Calculated properties

[PBE] WC-type TaC: density of states within about 0.2 eV of the Fermi level = 0.808 states/eV per atom, mean Fermi velocity = 3.742 10⁵ m/s
[PBE] Ti2GeO3 (P-6m2, no. 187): density of states within about 0.2 eV of the Fermi level = 0.661 states/eV per atom
[PBEsol] CrMgO2 (P4/mmm, no. 123) (remark: not the ground state): density of states within about 0.2 eV of the Fermi level = 0.565 states/eV per atom, mean Fermi velocity = 2.772 10⁵ m/s, spin polarisation near the Fermi level = 55.22 %, largest spin moment on one atom = 1.914 μB
[PBEsol] MgLi (P4/mmm, no. 123), in the unit cell of LiBi: density of states within about 0.2 eV of the Fermi level = 0.432 states/eV per atom, mean Fermi velocity = 9.361 10⁵ m/s, elastic constant C11 = 33.55 GPa, elastic constant C12 = 1.18 GPa, elastic constant C13 = 13.51 GPa, elastic constant C33 = 10.36 GPa
[LDA] CdSnSbBi (Pmm2, no. 25), under biaxial strain of -3% in the (100) plane, other dimensions fixed: density of states within about 0.2 eV of the Fermi level = 0.442 states/eV per atom, mean Fermi velocity = 7.244 10⁵ m/s
[PBE] Ba3Al3SiGe2 (R32): density of states within about 0.2 eV of the Fermi level = 0.553 states/eV per atom
[LAK] hexagonal MoP: density of states within about 0.2 eV of the Fermi level = 0.373 states/eV per atom, mean Fermi velocity = 6.305 10⁵ m/s
[PBE] HfTiCN (R3m, no. 160), -0.5% [11-20] uniaxial strain: density of states within about 0.2 eV of the Fermi level = 0.309 states/eV per atom, mean Fermi velocity = 6.445 10⁵ m/s, energy relative to the unstrained cell = 0.390 meV/atom, uniaxial stress, positive in tension = -2.216 GPa
[PBEsol] Hf2Ti3C2N3 (Cm, no. 8), under biaxial strain of -4.5% in the (010) plane, other dimensions fixed: density of states within about 0.2 eV of the Fermi level = 0.281 states/eV per atom, energy relative to the unstrained cell = 99.44 meV/atom, mean in-plane stress, positive in tension = -37.22 GPa
[r2SCAN+rVV10] Pd5B (I4/mmm, no. 139): density of states within about 0.2 eV of the Fermi level = 0.643 states/eV per atom
[PBE] Nb2CO (R-3m, no. 166), +1% [1-100] uniaxial strain: density of states within about 0.2 eV of the Fermi level = 0.293 states/eV per atom, mean Fermi velocity = 7.307 10⁵ m/s
[LAK] HfTiIr2Si4 (Pm): density of states within about 0.2 eV of the Fermi level = 0.480 states/eV per atom
[PBE] Ni3FeB4 (Cm, no. 8), shear strain of +2.25% between the [010] and [001] directions: density of states within about 0.2 eV of the Fermi level = 0.371 states/eV per atom, spin polarisation near the Fermi level = 13.62 %, largest spin moment on one atom = 0.718 μB
[PBE] TaHfSi (Amm2, no. 38), +3% strain along the [010] axis, no transverse cell relaxation: density of states within about 0.2 eV of the Fermi level = 0.750 states/eV per atom, energy relative to the unstrained cell = 9.281 meV/atom, uniaxial stress, positive in tension = 5.576 GPa
[PBEsol] Mo2Hf (Fd-3m, no. 227): density of states within about 0.2 eV of the Fermi level = 0.523 states/eV per atom
[PW91] AlPtTa3Nb3 (R3, no. 146), in the unit cell of Nb3Mo3PtAl: density of states within about 0.2 eV of the Fermi level = 1.294 states/eV per atom
[r2SCAN] CrFe2Ni (P4mm): density of states within about 0.2 eV of the Fermi level = 0.687 states/eV per atom, mean Fermi velocity = 3.463 10⁵ m/s, spin polarisation near the Fermi level = -5.54 %, largest spin moment on one atom = 2.822 μB
[PBE] InBPAs (Pmm2, no. 25) (remark: doubtful): density of states within about 0.2 eV of the Fermi level = 0.082 states/eV per atom
[optB88-vdW] TaWRu3Co3 (P4mm), +1.5% biaxial strain in the (001) plane: density of states within about 0.2 eV of the Fermi level = 0.920 states/eV per atom, energy relative to the unstrained cell = 7.487 meV/atom, mean in-plane stress, positive in tension = 5.405 GPa
[PBEsol] TaNb4N5 (Amm2), -1.6% biaxial strain in the (001) plane: density of states within about 0.2 eV of the Fermi level = 0.110 states/eV per atom, energy relative to the unstrained cell = 13.16 meV/atom, mean in-plane stress, positive in tension = -12.71 GPa
[rev-vdW-DF2] PtGeSb2Te5 (P3m1, no. 156), -0.75% (0001) biaxial strain: density of states within about 0.2 eV of the Fermi level = 0.593 states/eV per atom, energy relative to the unstrained cell = 0.591 meV/atom, mean in-plane stress, positive in tension = -0.488 GPa
[PBE] Pt3Hg3Sn2 (Pm): density of states within about 0.2 eV of the Fermi level = 0.337 states/eV per atom
[PBE+D3(BJ)] Re2SSe2Te (P3m1, no. 156): density of states within about 0.2 eV of the Fermi level = 0.729 states/eV per atom, spin polarisation near the Fermi level = 21.61 %, largest spin moment on one atom = 0.388 μB
[PBE] NiCoFe (Imm2, no. 44), +2% (001) biaxial strain: density of states within about 0.2 eV of the Fermi level = 1.195 states/eV per atom, mean Fermi velocity = 2.405 10⁵ m/s, spin polarisation near the Fermi level = -73.42 %, largest spin moment on one atom = 2.633 μB, energy relative to the unstrained cell = 9.731 meV/atom, mean in-plane stress, positive in tension = 6.889 GPa
[LDA] CuAu7 (C2/m, no. 12), +2% (100) biaxial strain (remark: doubtful: the k-mesh, or the interpolation on it, may be too coarse): density of states within about 0.2 eV of the Fermi level = 0.261 states/eV per atom
[r2SCAN] hcp K (P63/mmc, no. 194): density of states within about 0.2 eV of the Fermi level = 0.719 states/eV per atom
[PBE+D3(BJ)] MoNbS4 (P-6m2, no. 187), -0.75% [11-20] uniaxial strain: density of states within about 0.2 eV of the Fermi level = 0.425 states/eV per atom, energy relative to the unstrained cell = 0.705 meV/atom, uniaxial stress, positive in tension = -1.449 GPa
[rSCAN] Al2Ca (P6/mmm, no. 191), relaxed from P6/mmm: density of states within about 0.2 eV of the Fermi level = 0.420 states/eV per atom, mean Fermi velocity = 7.770 10⁵ m/s
[PBE] NiAs-type MoN, -4.5% strain along the [1-100] axis, no transverse cell relaxation: density of states within about 0.2 eV of the Fermi level = 0.480 states/eV per atom, mean Fermi velocity = 6.823 10⁵ m/s, energy relative to the unstrained cell = 39.77 meV/atom, uniaxial stress, positive in tension = -29.47 GPa
[r2SCAN] TiOBr, two-dimensional (2D) nanosheet: density of states within about 0.2 eV of the Fermi level = 0.499 states/eV per atom
[PBE] FePtB (Fmmm): density of states within about 0.2 eV of the Fermi level = 0.601 states/eV per atom, spin polarisation near the Fermi level = -40.08 %, largest spin moment on one atom = 2.474 μB
[PBEsol] MnO (P42/mmc, no. 131) (remark: not the ground state): density of states within about 0.2 eV of the Fermi level = 0.532 states/eV per atom, mean Fermi velocity = 2.623 10⁵ m/s, spin polarisation near the Fermi level = -21.97 %, largest spin moment on one atom = 3.123 μB [experiment: MnO (Fm-3m): ordered moment 4.79 μB (for Mn)]